Computed values

Formula & Case & Functional & Mean length of its Al-Al bonds to the surface (before the kick) [Å] & Length of its F-Al bond to the surface (before the kick) [Å] & Al-F bond length within the group (before the kick) [Å] & Total Bader charge of the group (before the kick) [e] & Bader charge of the kicked Al (before the kick) [e] & Mean Bader charge of the Al bonded to it (before the kick) [e] \\
\hline
aluminum (111) (clean starting surface, added fluorine coverage 3.6 nm⁻²) & recoil ejection of AlF from the surface, kick along the outward normal to the group AlF as a whole with ligands that it shared with its neighbours, which has 8 Al-Al and 1 F-Al bonds to the surface and whose Al lies 3.72 Å below the highest atom, 0.83 nm² cell at 0 K & r²SCAN & 2.86 & 1.78 & 1.89 & -0.45 & 0.49 & 0.26 \\